Relaxed structures from a DFT study of SiH3SiH2 adsorbed on Ni-terminated δ-Ni2Si(100) (axes b < a < c) precovered with 22.9 Ni per nm²

They can include metastable forms and reference structures, such as a clean host or a free molecule. Learned potentials proposed many of the starting structures, and made any amorphous part.

A slab (H5Ni72Si26, net moment 4.9 μB), relaxed in rev-vdW-DF2 with the first 32 atoms held:
103
Lattice="10.2355 0 0 -0.551 10.2207 0 0 0 25" pbc="T T F"
Ni 0.311 1.679 6
Ni 7.85 4.234 6
Ni 5.154 6.789 6
Ni 2.457 9.344 6
Ni 4.737 0.949 6.646
Ni 2.041 3.504 6.646
Ni 9.58 6.059 6.646
Ni 6.883 8.614 6.646
Si 9.008 0.055 6.872
Si 6.311 2.61 6.872
Si 3.615 5.165 6.872
Si 0.918 7.72 6.872
Si 2.542 1.332 7.232
Si -0.155 3.887 7.232
Si 7.384 6.443 7.232
Si 4.687 8.998 7.232
Ni 8.507 2.226 7.459
Ni 5.81 4.782 7.459
Ni 3.114 7.337 7.459
Ni 0.417 9.892 7.459
Ni 6.777 0.401 8.104
Ni 4.081 2.956 8.104
Ni 1.384 5.511 8.104
Ni 8.923 8.067 8.104
Ni 0.762 2.154 8.508
Ni 8.3 4.709 8.508
Ni 5.604 7.264 8.508
Ni 2.907 9.819 8.508
Ni 9.268 0.329 9.154
Ni 6.571 2.884 9.154
Ni 3.874 5.439 9.154
Ni 1.178 7.994 9.154
Si 4.98 1.199 9.335
Si 9.817 6.313 9.335
Si 2.275 3.755 9.37
Si 7.13 8.877 9.365
Si 6.078 5.056 9.744
Si 3.372 7.619 9.745
Si 0.672 10.159 9.748
Si 8.759 2.496 9.753
Ni 2.78 1.587 10.026
Ni 0.081 4.138 10.033
Ni 7.639 6.71 10.012
Ni 4.939 9.266 10.015
Ni 4.562 3.374 10.516
Ni 1.779 6.007 10.52
Ni 7.226 0.881 10.581
Ni 9.372 8.547 10.581
Ni 0.319 1.682 10.995
Ni 7.877 4.274 10.994
Ni 5.204 6.841 10.963
Ni 2.489 9.379 10.998
Ni 4.756 0.954 11.614
Si 3.608 5.153 11.602
Ni 9.586 6.077 11.614
Ni 6.879 8.615 11.639
Ni 1.993 3.473 11.655
Si 9.015 0.068 11.932
Si 6.311 2.618 11.922
Si 0.925 7.726 11.897
Ni 5.836 4.849 12.35
Ni 3.182 7.367 12.339
Si 2.608 1.365 12.434
Ni 8.528 2.273 12.364
Si 7.471 6.503 12.427
Si 4.746 9.085 12.437
Ni 0.454 9.914 12.375
Si -0.122 3.976 12.472
Ni 4.141 3.091 12.921
Ni 1.527 5.611 12.947
Ni 6.933 0.426 13.041
Ni 8.934 8.224 13.041
Ni 0.613 2.005 13.512
Ni 8.101 4.58 13.533
Ni 5.544 7.181 13.458
Ni 2.782 9.616 13.538
Ni 3.856 5.388 13.767
Ni 4.915 1.182 14.122
Ni 6.491 2.94 14.135
Ni 9.788 6.253 14.125
Ni 1.225 7.912 14.099
Ni 9.223 0.271 14.195
Ni 2.245 3.759 14.41
Ni 2.744 1.539 14.717
Ni 8.714 2.471 14.784
Ni 0.012 4.111 14.765
Ni 7.644 6.625 14.816
Ni 4.842 9.278 14.821
Ni 0.666 10.101 14.792
Ni 3.419 7.406 14.916
Ni 7.118 8.866 14.947
Ni 5.855 5.125 15.053
Ni 7.006 0.949 15.334
Ni 9.466 8.315 15.335
Ni 4.385 3.238 15.371
Ni 1.56 5.912 15.417
H 6.005 3.548 15.667
Si 5.554 7.268 15.854
Si 3.59 5.228 15.995
H 8.009 7.889 15.97
H 6.091 9.7 15.972
H 2.193 5.615 16.871
H 5.62 7.377 17.353

A slab (H5Ni72Si26, net moment 7.8 μB), relaxed in rev-vdW-DF2 with the first 32 atoms held:
103
Lattice="10.2355 0 0 -0.551 10.2207 0 0 0 25" pbc="T T F"
Ni 0.311 1.679 6
Ni 7.85 4.234 6
Ni 5.154 6.789 6
Ni 2.457 9.344 6
Ni 4.737 0.949 6.646
Ni 2.041 3.504 6.646
Ni 9.58 6.059 6.646
Ni 6.883 8.614 6.646
Si 9.008 0.055 6.872
Si 6.311 2.61 6.872
Si 3.615 5.165 6.872
Si 0.918 7.72 6.872
Si 2.542 1.332 7.232
Si -0.155 3.887 7.232
Si 7.384 6.443 7.232
Si 4.687 8.998 7.232
Ni 8.507 2.226 7.459
Ni 5.81 4.782 7.459
Ni 3.114 7.337 7.459
Ni 0.417 9.892 7.459
Ni 6.777 0.401 8.104
Ni 4.081 2.956 8.104
Ni 1.384 5.511 8.104
Ni 8.923 8.067 8.104
Ni 0.762 2.154 8.508
Ni 8.3 4.709 8.508
Ni 5.604 7.264 8.508
Ni 2.907 9.819 8.508
Ni 9.268 0.329 9.154
Ni 6.571 2.884 9.154
Ni 3.874 5.439 9.154
Ni 1.178 7.994 9.154
Si 7.128 8.86 9.325
Si 4.976 1.211 9.371
Si 2.289 3.76 9.376
Si 9.815 6.32 9.372
Si 8.766 2.498 9.729
Si 3.37 7.61 9.732
Si 6.072 5.053 9.758
Si 0.678 10.17 9.753
Ni 0.098 4.159 10.014
Ni 4.94 9.266 10.007
Ni 2.784 1.592 10.051
Ni 7.617 6.683 10.057
Ni 9.363 8.533 10.523
Ni 7.22 0.881 10.551
Ni 4.526 3.427 10.551
Ni 1.839 5.977 10.556
Ni 0.317 1.738 10.975
Ni 7.907 4.224 10.979
Ni 5.151 6.838 10.965
Ni 2.514 9.365 10.972
Ni 6.886 8.581 11.581
Ni 4.727 0.942 11.657
Ni 2.033 3.494 11.663
Ni 9.525 6.061 11.652
Si 0.923 7.725 11.844
Si 9.004 0.054 11.858
Si 6.318 2.617 11.891
Si 3.626 5.174 11.893
Ni 5.895 4.866 12.283
Ni 0.487 9.97 12.276
Ni 8.527 2.239 12.392
Si -0.133 3.936 12.406
Ni 3.126 7.362 12.357
Si 4.756 9.034 12.422
Si 2.627 1.421 12.513
Si 7.492 6.579 12.699
Ni 9.117 8.244 12.947
Ni 6.861 0.485 12.982
Ni 4.217 3.11 12.976
Ni 1.433 5.604 12.969
Ni 0.569 1.965 13.496
Ni 8.085 4.503 13.517
Ni 5.364 7.026 13.484
Ni 2.734 9.614 13.495
Ni 9.165 0.24 14.097
Ni 6.49 2.757 14.14
Ni 3.737 5.35 14.148
Ni 1.091 7.895 14.103
Ni 7.059 8.658 14.051
Ni 9.616 6.268 14.24
Ni 4.864 1.105 14.273
Ni 2.177 3.653 14.305
Ni -0.024 4.096 14.701
Ni 4.879 9.155 14.731
Ni 0.588 10.068 14.738
Ni 2.681 1.486 14.814
Ni 8.686 2.411 14.84
Ni 5.944 4.926 14.772
Ni 3.277 7.533 14.82
Ni 7.486 6.58 15.2
Ni 4.346 3.224 15.302
Ni 1.596 5.836 15.275
Ni 7.045 0.682 15.385
Ni 9.258 8.382 15.387
H 6.703 5.56 16.174
Si 7.273 8.997 16.258
H 8.857 8.975 16.825
H 7.516 0.336 16.865
Si 6.33 7.056 17.145
H 4.836 7.037 17.195
H 6.901 6.552 18.434

A slab (H5Ni72Si26, net moment 5.5 μB), relaxed in rev-vdW-DF2 with the first 32 atoms held:
103
Lattice="10.2355 0 0 -0.551 10.2207 0 0 0 25" pbc="T T F"
Ni 0.311 1.679 6
Ni 7.85 4.234 6
Ni 5.154 6.789 6
Ni 2.457 9.344 6
Ni 4.737 0.949 6.646
Ni 2.041 3.504 6.646
Ni 9.58 6.059 6.646
Ni 6.883 8.614 6.646
Si 9.008 0.055 6.872
Si 6.311 2.61 6.872
Si 3.615 5.165 6.872
Si 0.918 7.72 6.872
Si 2.542 1.332 7.232
Si -0.155 3.887 7.232
Si 7.384 6.443 7.232
Si 4.687 8.998 7.232
Ni 8.507 2.226 7.459
Ni 5.81 4.782 7.459
Ni 3.114 7.337 7.459
Ni 0.417 9.892 7.459
Ni 6.777 0.401 8.104
Ni 4.081 2.956 8.104
Ni 1.384 5.511 8.104
Ni 8.923 8.067 8.104
Ni 0.762 2.154 8.508
Ni 8.3 4.709 8.508
Ni 5.604 7.264 8.508
Ni 2.907 9.819 8.508
Ni 9.268 0.329 9.154
Ni 6.571 2.884 9.154
Ni 3.874 5.439 9.154
Ni 1.178 7.994 9.154
Si 2.268 3.748 9.297
Si 4.984 1.2 9.372
Si 9.821 6.315 9.381
Si 7.135 8.882 9.397
Si 6.074 5.07 9.725
Si 3.383 7.616 9.737
Si 8.757 2.497 9.764
Si 0.674 10.147 9.758
Ni 2.782 1.571 10.028
Ni 0.067 4.136 10.043
Ni 7.642 6.716 10.036
Ni 4.942 9.265 10.044
Ni 4.555 3.4 10.491
Ni 1.798 6.015 10.498
Ni 7.238 0.862 10.573
Ni 9.362 8.547 10.589
Ni 0.34 1.674 10.979
Ni 7.829 4.297 10.985
Ni 5.201 6.832 10.986
Ni 2.501 9.336 10.993
Ni 2.008 3.476 11.525
Ni 4.697 0.939 11.656
Si 3.608 5.158 11.677
Ni 9.576 6.002 11.669
Ni 6.887 8.619 11.691
Si 6.305 2.624 11.896
Si 0.926 7.702 11.926
Si 9.017 0.064 12.014
Ni 8.549 2.308 12.261
Ni 0.467 9.903 12.321
Ni 5.82 4.84 12.383
Si 7.447 6.482 12.44
Ni 3.177 7.359 12.383
Si 2.571 1.424 12.546
Si 4.736 9.076 12.459
Si -0.051 3.941 12.631
Ni 4.181 3.073 12.881
Ni 1.517 5.617 12.886
Ni 6.861 0.558 13.007
Ni 9.041 8.104 13.034
Ni 0.466 1.844 13.524
Ni 8.09 4.493 13.532
Ni 5.443 7.101 13.503
Ni 2.692 9.618 13.529
Ni 2.099 3.554 13.937
Ni 3.769 5.32 13.879
Ni 6.368 2.862 14.154
Ni 1.171 7.816 14.194
Ni 9.143 0.193 14.286
Ni 4.783 1.148 14.275
Ni 9.791 6.089 14.282
Ni 7.008 8.775 14.322
Ni 8.573 2.382 14.726
Ni 4.801 9.19 14.744
Ni 7.605 6.62 14.782
Ni 0.578 9.992 14.786
Ni 5.888 5.06 14.938
Ni 2.599 1.474 14.956
Ni 0.024 3.874 15.049
Ni 3.416 7.384 14.983
Ni 6.953 0.731 15.319
Ni 4.207 3.323 15.325
Ni 9.233 8.312 15.343
Ni 1.769 5.612 15.418
H 0.081 5.397 15.726
H 1.925 7.293 15.672
H 6.883 5.741 15.944
Si 2.083 3.415 16.207
Si 4.009 5.456 16.222
H 1.795 3.143 17.66
H 4.213 5.746 17.685

A slab (H5Ni72Si26, net moment 8 μB), relaxed in rev-vdW-DF2 with the first 32 atoms held:
103
Lattice="10.2355 0 0 -0.551 10.2207 0 0 0 25" pbc="T T F"
Ni 0.311 1.679 6
Ni 7.85 4.234 6
Ni 5.154 6.789 6
Ni 2.457 9.344 6
Ni 4.737 0.949 6.646
Ni 2.041 3.504 6.646
Ni 9.58 6.059 6.646
Ni 6.883 8.614 6.646
Si 9.008 0.055 6.872
Si 6.311 2.61 6.872
Si 3.615 5.165 6.872
Si 0.918 7.72 6.872
Si 2.542 1.332 7.232
Si -0.155 3.887 7.232
Si 7.384 6.443 7.232
Si 4.687 8.998 7.232
Ni 8.507 2.226 7.459
Ni 5.81 4.782 7.459
Ni 3.114 7.337 7.459
Ni 0.417 9.892 7.459
Ni 6.777 0.401 8.104
Ni 4.081 2.956 8.104
Ni 1.384 5.511 8.104
Ni 8.923 8.067 8.104
Ni 0.762 2.154 8.508
Ni 8.3 4.709 8.508
Ni 5.604 7.264 8.508
Ni 2.907 9.819 8.508
Ni 9.268 0.329 9.154
Ni 6.571 2.884 9.154
Ni 3.874 5.439 9.154
Ni 1.178 7.994 9.154
Si 4.979 1.206 9.365
Si 2.287 3.764 9.371
Si 9.821 6.309 9.351
Si 7.117 8.866 9.37
Si 8.768 2.496 9.749
Si 6.068 5.05 9.747
Si 0.685 10.17 9.723
Si 3.365 7.614 9.75
Ni 2.796 1.6 10.027
Ni 0.094 4.146 10.029
Ni 7.626 6.698 10.032
Ni 4.923 9.254 10.043
Ni 7.183 0.885 10.539
Ni 1.833 5.98 10.548
Ni 9.394 8.512 10.522
Ni 4.53 3.425 10.559
Ni 0.37 1.698 10.975
Ni 7.883 4.25 10.983
Ni 5.175 6.815 10.974
Ni 2.458 9.396 10.994
Ni 9.57 6.048 11.632
Si 9.01 0.046 11.69
Ni 4.735 0.943 11.653
Ni 2.033 3.503 11.657
Ni 6.854 8.591 11.653
Si 6.324 2.614 11.915
Si 3.618 5.176 11.895
Si 0.917 7.735 11.869
Ni 8.561 2.233 12.329
Ni 5.844 4.818 12.318
Ni 3.146 7.394 12.319
Si 2.597 1.387 12.443
Ni 0.426 9.93 12.428
Si -0.105 3.955 12.455
Si 7.437 6.482 12.465
Si 4.741 9.073 12.483
Ni 9.004 8.16 12.932
Ni 6.894 0.51 12.991
Ni 4.182 3.065 12.976
Ni 1.488 5.639 12.958
Ni 0.598 1.994 13.479
Ni 8.109 4.473 13.505
Ni 5.403 7.064 13.496
Ni 2.701 9.644 13.528
Ni 9.182 0.217 13.911
Ni 1.043 7.949 14.105
Ni 6.521 2.76 14.158
Ni 3.78 5.372 14.155
Ni 9.71 6.207 14.223
Ni 4.897 1.104 14.267
Ni 2.191 3.697 14.301
Ni 7.017 8.74 14.252
Ni 2.717 1.531 14.754
Ni 8.743 2.335 14.829
Ni -0.009 4.055 14.764
Ni 5.973 4.939 14.772
Ni 7.524 6.568 14.767
Ni 3.244 7.543 14.779
Ni 4.831 9.156 14.777
Ni 0.573 10.137 14.963
Ni 4.376 3.254 15.291
Ni 1.623 5.852 15.281
Ni 9.158 8.303 15.331
Ni 7.088 0.652 15.416
Si 9.436 0.162 16.159
H 0.877 0.58 16.378
H 6.412 1.005 16.815
H 8.934 8.792 16.817
Si 7.857 1.076 17.587
H 8.035 2.493 18.009
H 7.565 0.21 18.769

A slab (H5Ni72Si26, net moment 7.4 μB), relaxed in rev-vdW-DF2 with the first 32 atoms held:
103
Lattice="10.2355 0 0 -0.551 10.2207 0 0 0 25" pbc="T T F"
Ni 0.311 1.679 6
Ni 7.85 4.234 6
Ni 5.154 6.789 6
Ni 2.457 9.344 6
Ni 4.737 0.949 6.646
Ni 2.041 3.504 6.646
Ni 9.58 6.059 6.646
Ni 6.883 8.614 6.646
Si 9.008 0.055 6.872
Si 6.311 2.61 6.872
Si 3.615 5.165 6.872
Si 0.918 7.72 6.872
Si 2.542 1.332 7.232
Si -0.155 3.887 7.232
Si 7.384 6.443 7.232
Si 4.687 8.998 7.232
Ni 8.507 2.226 7.459
Ni 5.81 4.782 7.459
Ni 3.114 7.337 7.459
Ni 0.417 9.892 7.459
Ni 6.777 0.401 8.104
Ni 4.081 2.956 8.104
Ni 1.384 5.511 8.104
Ni 8.923 8.067 8.104
Ni 0.762 2.154 8.508
Ni 8.3 4.709 8.508
Ni 5.604 7.264 8.508
Ni 2.907 9.819 8.508
Ni 9.268 0.329 9.154
Ni 6.571 2.884 9.154
Ni 3.874 5.439 9.154
Ni 1.178 7.994 9.154
Si 9.814 6.311 9.318
Si 4.984 1.21 9.379
Si 2.285 3.757 9.369
Si 7.126 8.87 9.373
Si 8.763 2.493 9.748
Si 3.378 7.62 9.721
Si 0.683 10.164 9.748
Si 6.063 5.056 9.756
Ni 2.791 1.59 10.041
Ni 0.09 4.14 10.023
Ni 7.617 6.697 10.041
Ni 4.94 9.265 10.035
Ni 1.84 5.984 10.514
Ni 9.361 8.542 10.522
Ni 7.214 0.879 10.566
Ni 4.535 3.417 10.552
Ni 0.342 1.699 10.978
Ni 7.879 4.251 10.975
Ni 5.143 6.842 10.985
Ni 2.501 9.353 10.988
Ni 2.008 3.488 11.649
Ni 9.567 6.048 11.571
Ni 4.725 0.939 11.666
Ni 6.875 8.578 11.656
Si 3.604 5.169 11.85
Si 0.919 7.714 11.821
Si 9.011 0.048 11.872
Si 6.312 2.618 11.936
Ni 8.542 2.247 12.321
Ni 5.845 4.848 12.292
Ni 0.473 9.931 12.332
Ni 3.138 7.369 12.412
Si 2.598 1.406 12.471
Si -0.122 3.967 12.495
Si 7.49 6.505 12.541
Si 4.738 9.04 12.457
Ni 1.482 5.611 12.923
Ni 9.054 8.206 12.944
Ni 6.867 0.476 12.989
Ni 4.178 3.088 12.973
Ni 0.553 1.96 13.506
Ni 8.049 4.446 13.498
Ni 5.437 7.059 13.512
Ni 2.731 9.636 13.51
Ni 9.656 6.161 14.04
Ni 1.089 7.884 14.043
Ni 9.194 0.213 14.125
Ni 3.735 5.365 14.089
Ni 6.464 2.771 14.2
Ni 4.874 1.111 14.301
Ni 2.145 3.665 14.257
Ni 7.066 8.722 14.26
Ni 2.675 1.504 14.768
Ni 8.673 2.376 14.791
Ni -0.042 4.045 14.84
Ni 5.929 4.956 14.763
Ni 4.896 9.183 14.802
Ni 0.595 10.051 14.789
Ni 7.533 6.553 14.89
Ni 3.296 7.546 14.886
Ni 7.094 0.666 15.305
Ni 4.307 3.277 15.292
Ni 1.578 5.818 15.339
Ni 9.214 8.342 15.363
H 4.048 8.285 16.023
Si 9.857 6.368 16.269
H 9.749 7.997 16.802
Si 2.583 6.999 16.916
H 9.311 5.751 17.521
H 1.995 8.109 17.733
H 3.505 6.245 17.832

A slab (Ni72Si24, net moment 10.8 μB), relaxed in rev-vdW-DF2 with the first 32 atoms held:
96
Lattice="10.2355 0 0 -0.551 10.2207 0 0 0 25" pbc="T T F"
Ni 0.311 1.679 6
Ni 7.85 4.234 6
Ni 5.154 6.789 6
Ni 2.457 9.344 6
Ni 4.737 0.949 6.646
Ni 2.041 3.504 6.646
Ni 9.58 6.059 6.646
Ni 6.883 8.614 6.646
Si 9.008 0.055 6.872
Si 6.311 2.61 6.872
Si 3.615 5.165 6.872
Si 0.918 7.72 6.872
Si 2.542 1.332 7.232
Si -0.155 3.887 7.232
Si 7.384 6.443 7.232
Si 4.687 8.998 7.232
Ni 8.507 2.226 7.459
Ni 5.81 4.782 7.459
Ni 3.114 7.337 7.459
Ni 0.417 9.892 7.459
Ni 6.777 0.401 8.104
Ni 4.081 2.956 8.104
Ni 1.384 5.511 8.104
Ni 8.923 8.067 8.104
Ni 0.762 2.154 8.508
Ni 8.3 4.709 8.508
Ni 5.604 7.264 8.508
Ni 2.907 9.819 8.508
Ni 9.268 0.329 9.154
Ni 6.571 2.884 9.154
Ni 3.874 5.439 9.154
Ni 1.178 7.994 9.154
Si 4.981 1.206 9.36
Si 2.284 3.761 9.36
Si 9.823 6.316 9.36
Si 7.127 8.872 9.36
Si 8.765 2.498 9.743
Si 6.068 5.053 9.744
Si 3.371 7.609 9.743
Si 0.675 10.164 9.743
Ni 2.788 1.593 10.021
Ni 0.092 4.148 10.021
Ni 7.631 6.703 10.02
Ni 4.934 9.258 10.021
Ni 7.221 0.869 10.547
Ni 4.524 3.424 10.547
Ni 1.828 5.979 10.547
Ni 9.367 8.535 10.547
Ni 0.34 1.709 10.98
Ni 7.879 4.264 10.979
Ni 5.182 6.82 10.98
Ni 2.485 9.374 10.979
Ni 4.727 0.938 11.642
Ni 2.03 3.493 11.642
Ni 9.569 6.048 11.642
Ni 6.873 8.603 11.642
Si 9.01 0.057 11.867
Si 6.313 2.612 11.867
Si 3.617 5.167 11.867
Si 0.92 7.722 11.866
Ni 8.539 2.26 12.335
Ni 5.842 4.815 12.334
Ni 3.145 7.371 12.335
Ni 0.449 9.926 12.335
Si 2.595 1.388 12.441
Si -0.102 3.943 12.441
Si 7.436 6.498 12.441
Si 4.74 9.053 12.441
Ni 6.876 0.506 12.96
Ni 4.18 3.061 12.961
Ni 1.483 5.616 12.96
Ni 9.022 8.171 12.96
Ni 0.587 1.97 13.493
Ni 8.126 4.525 13.493
Ni 5.429 7.08 13.493
Ni 2.733 9.635 13.493
Ni 9.197 0.254 14.12
Ni 6.5 2.81 14.12
Ni 3.804 5.364 14.121
Ni 1.107 7.92 14.12
Ni 4.903 1.123 14.286
Ni 2.206 3.678 14.286
Ni 9.745 6.233 14.285
Ni 7.047 8.789 14.284
Ni 2.712 1.512 14.751
Ni 8.696 2.426 14.794
Ni 0.015 4.067 14.751
Ni 6.001 4.983 14.794
Ni 7.555 6.624 14.751
Ni 3.303 7.537 14.795
Ni 4.857 9.177 14.752
Ni 0.607 10.092 14.795
Ni 7.077 0.718 15.281
Ni 4.381 3.273 15.282
Ni 1.684 5.828 15.281
Ni 9.223 8.383 15.281
